Simulation summary

Within LDA, a nanosheet of VNbS4 (+4% in-plane biaxial strain) is found to have a density of states N(E) averaged over approximately E_F ± 0.2 eV of 0.869 states/eV per atom, a DOS spin polarization near E_F of -21.76 %, a largest local magnetic moment (spin contribution) of 0.458 μ_B, a strain energy of 40.30 meV atom⁻¹ and a mean in-plane stress (σ_xx + σ_yy)/2 (negative in compression) of 5.095 N/m.
Within GFN1-xTB (tight binding), SnSi3CGe3 [Cm] is found to have a density of states N(E) averaged over approximately E_F ± 0.2 eV of 0.123 states/eV per atom.
Pd6Ge2Si [P-6] (biaxially strained by -3.6% in the (0001) plane) was studied in r2SCAN, where its density of states N(E) averaged over approximately E_F ± 0.2 eV equals 0.223 states/eV per atom, its strain energy equals 17.69 meV atom⁻¹ and its mean in-plane stress σ_∥ (positive = tensile) equals -5.705 GPa.
Within PBE, antiperovskite Co3InN (+1% uniaxial deformation along [111]) is found to have a density of states N(E) averaged over approximately E_F ± 0.2 eV of 0.581 states/eV per atom, a DOS spin polarization near E_F of -40.45 %, a largest local magnetic moment (spin contribution) of 0.969 μ_B, a strain energy of 0.732 meV atom⁻¹ and an applied uniaxial stress (σ > 0 for tension) of 2.323 GPa.
Within PBEsol, Cu3Au-type Nb3Si is found to have a density of states N(E) averaged over approximately E_F ± 0.2 eV of 1.032 states/eV per atom.
Mo2PtAg [Pmm2] (-3.6% uniaxial deformation along [010]) was studied in revPBE, where its density of states N(E) averaged over approximately E_F ± 0.2 eV equals 0.541 states/eV per atom.
Within r2SCAN, NbReSSe3 [P3m1] is found to have a density of states N(E) averaged over approximately E_F ± 0.2 eV of 0.520 states/eV per atom and a largest local magnetic moment (spin contribution) of 0.600 μ_B.
Within LDA, ordered Hf0.5Ti0.5Si [Pmmm] is found to have a density of states N(E) averaged over approximately E_F ± 0.2 eV of 0.482 states/eV per atom.
Within PBEsol, NbTi2MoN4 [P4/mmm] is found to have a density of states N(E) averaged over approximately E_F ± 0.2 eV of 0.533 states/eV per atom.
Within LDA, a nanosheet of TaS2 is found to have a density of states N(E) averaged over approximately E_F ± 0.2 eV of 0.492 states/eV per atom.
Within rev-vdW-DF2, RuCoPtNi [Pmmm] (in the FeCoPtNi lattice) is found to have a density of states N(E) averaged over approximately E_F ± 0.2 eV of 1.625 states/eV per atom, a DOS spin polarization near E_F of -13.55 % and a largest local magnetic moment (spin contribution) of 1.043 μ_B.
B2 ScAl [Pm-3m] (biaxially strained by +1.5% in the (111) plane) was studied in PBE, where its density of states N(E) averaged over approximately E_F ± 0.2 eV equals 0.449 states/eV per atom, its Fermi-surface average of v_F equals 4.513 10⁵ m/s, its strain energy equals 5.323 meV atom⁻¹ and its mean in-plane stress σ_∥ (positive = tensile) equals 2.808 GPa.
Within PBEsol, SrYPt4C4 [F222] is found to have a density of states N(E) averaged over approximately E_F ± 0.2 eV of 0.448 states/eV per atom.
Pt3SSe5 [P3m1] (under biaxial strain of +2% in the (0001) plane, other dimensions fixed) was studied in PBE+D3(BJ), where its density of states N(E) averaged over approximately E_F ± 0.2 eV equals 0.227 states/eV per atom, its strain energy equals 11.12 meV atom⁻¹ and its mean in-plane stress σ_∥ (positive = tensile) equals 4.693 GPa.
Within PBE, YNbInC [P63mc] (in the ScNbInC lattice) is found to have a density of states N(E) averaged over approximately E_F ± 0.2 eV of 0.426 states/eV per atom.
fluorite-type PtAl2 [Fm-3m] was studied in PBE, where its density of states N(E) averaged over approximately E_F ± 0.2 eV equals 0.398 states/eV per atom and its Fermi-surface average of v_F equals 9.972 10⁵ m/s.
Within r2SCAN, NiSb [P63/mmc] (on the lattice of PdSb) is found to have a density of states N(E) averaged over approximately E_F ± 0.2 eV of 0.604 states/eV per atom, a Fermi-surface average of v_F of 5.782 10⁵ m/s and a largest local magnetic moment (spin contribution) of 0.000 μ_B.
Li4Mg2PbSn [R-3m] (uniaxial ε_[0001] = +3%, ε_⊥ = 0) was studied in r2SCAN, where its density of states N(E) averaged over approximately E_F ± 0.2 eV equals 0.211 states/eV per atom, its strain energy equals 4.853 meV atom⁻¹ and its applied uniaxial stress (σ > 0 for tension) equals 2.620 GPa.
Within PBEsol, Mg2HgSn2S5 [I4/mmm] (remark: doubtful) is found to have a density of states N(E) averaged over approximately E_F ± 0.2 eV of 0.186 states/eV per atom.
Li2AuZnCd4 [R3m] was studied in RPBE, where its density of states N(E) averaged over approximately E_F ± 0.2 eV equals 0.281 states/eV per atom.
Within PBE, BaHf3O6 [P4/mmm] (in the BaTi3O6 lattice) is found to have a density of states N(E) averaged over approximately E_F ± 0.2 eV of 0.459 states/eV per atom.
TiMoSe2Te2 [P3m1] was studied in rev-vdW-DF2, where its density of states N(E) averaged over approximately E_F ± 0.2 eV equals 0.384 states/eV per atom.
BaAg5 [P6/mmm] was studied in PBEsol, where its density of states N(E) averaged over approximately E_F ± 0.2 eV equals 0.439 states/eV per atom.
Within PBE, a nanosheet of CuSnO2 (remark: doubtful) is found to have a density of states N(E) averaged over approximately E_F ± 0.2 eV of 0.233 states/eV per atom.
Within LDA, rock salt YBi [Fm-3m] is found to have a density of states N(E) averaged over approximately E_F ± 0.2 eV of 0.152 states/eV per atom and a Fermi-surface average of v_F of 6.910 10⁵ m/s.
AuIn [P4/mmm] (initial space group Cmmm) was studied in r²SCAN+rVV10 (remark: doubtful), where its density of states N(E) averaged over approximately E_F ± 0.2 eV equals 0.250 states/eV per atom and its Fermi-surface average of v_F equals 13.04 10⁵ m/s.
HfZr2Ti2N5 [R-3m] (-0.8% biaxial strain in the (0001) plane) was studied in LDA, where its density of states N(E) averaged over approximately E_F ± 0.2 eV equals 0.373 states/eV per atom.
Within r2SCAN, dhcp Au is found to have a density of states N(E) averaged over approximately E_F ± 0.2 eV of 0.273 states/eV per atom.
Within PBEsol, TiGeSi [Fdd2] (biaxially strained by -1.6% in the (001) plane) is found to have a density of states N(E) averaged over approximately E_F ± 0.2 eV of 0.353 states/eV per atom, a strain energy of 11.14 meV atom⁻¹ and a mean in-plane stress σ_∥ (positive = tensile) of -7.251 GPa.
LaPdCu4 [R3m] (at 3 GPa) was studied in RPBE, where its density of states N(E) averaged over approximately E_F ± 0.2 eV equals 0.493 states/eV per atom.
Within rev-vdW-DF2, ZrTaNb2N4 [P-6m2] is found to have a density of states N(E) averaged over approximately E_F ± 0.2 eV of 0.226 states/eV per atom.
LuAg2RuO4 [C2/m] was studied in WC, where its density of states N(E) averaged over approximately E_F ± 0.2 eV equals 0.461 states/eV per atom, its DOS spin polarization near E_F equals -74.59 % and its largest local magnetic moment (spin contribution) equals 0.626 μ_B.